First-principles data

Crystal; System; Method; Remark; Result
N on O's site near the interface of amorphous Al2O3 on amorphous InGaZn4O7; 2.2 Å into the amorphous InGaZn4O7 from interface 1; DFT-r2SCAN; "one site in one model; the glass itself may hold the carrier; includes a wider rearrangement of the stack; the same calculation in HSE06 missed its lab check"; "transition level above valence band of amorphous InGaZn4O7 (+5/+4) 0.26 eV; transition level above valence band of amorphous InGaZn4O7 (+4/0) 0.40 eV"
C_O near the a-HfO2/a-InGaZn4O7 interface; a-HfO2 side of interface 1, d = 0.2 Å; DFT-r2SCAN; "one site in one model; one charge is only metastable; includes a wider rearrangement of the stack; the same calculation in HSE06 missed its lab check"; "transition level above valence band of amorphous InGaZn4O7 (+4/+3) 2.84 eV; transition level above valence band of amorphous InGaZn4O7 (+4/0) 2.17 eV; transition level above valence band of amorphous InGaZn4O7 (+3/+2) 1.75 eV; transition level above valence band of amorphous InGaZn4O7 (+2/+1) 2.30 eV; transition level above valence band of amorphous InGaZn4O7 (+1/0) 1.78 eV; transition level above valence band of amorphous InGaZn4O7 (0/-1) 3.11 eV"